Simulation summary

transition-state theory on r2SCAN+rVV10 gives the reaction MoO2Br* + H2 → MoHO2* + HBr on amorphous HfO2 with 6.7 OH per nm², carrying the product of O-H* + MoO2Br2 → O-MoO2Br* + HBr (1.19 nm² cell, gas at 10 Pa) (remark: not checked against measurements; one patch of a glass that a learned potential made) an Arrhenius activation energy for reaction from the adsorbed state (250 °C) of 1.16 eV, a log₁₀ of the Arrhenius prefactor for the surface reaction starting from the adsorbed state, in s⁻¹, at 250 °C of 10.2, a log10 of the surface reaction rate constant relative to the adsorbed state, k in s⁻¹, T = 250 °C of -1.1, a log10 of the reverse rate constant in s⁻¹ at 250 °C of 11.6, an Arrhenius activation energy of the gaseous product's desorption step, 250 °C of 0.41 eV and a log10 of the prefactor of desorption of the gaseous product in s⁻¹ at 250 °C of 15.3.